Calculated properties

1. KSeO₄ (No. 2): DFT-PBEsol static permittivity 5.9